| formula | symmetry | case | method | result |
|---|---|---|---|---|
| Ta4Nb7 | P-1, #2 | -1.5% biaxial strain in the (001) plane | LDA (VWN) | density of states N(E) averaged over approximately EF ± 0.4 eV 1.410 states/eV per atom |
| Zn3SnPb2As3Sb3 | Cm, #8 | - | optB88-vdW | density of states N(E) averaged over approximately EF ± 0.4 eV 0.131 states/eV per atom |
| FeRh2S4 | P-1, #2 | - | GAM | density of states N(E) averaged over approximately EF ± 0.4 eV 0.566 states/eV per atom; maximum atom-resolved spin moment 2.339 Bohr magnetons |
| ordered TiPtS1.5Se2.5 | Pm, #6 | - | TM | density of states N(E) averaged over approximately EF ± 0.4 eV 0.237 states/eV per atom |